Simulation summary

Q: What does HSE06 give for the scheelite VLuO$_{4}$ (101) surface (4.5 Å film)?
A: The electron affinity (EA) is 2.9 eV.

Task: estimate the HSE06 result for the CuZrGe (001) surface (Pnma) (11.0 Å film).
Answer: work function Φ 3.3 eV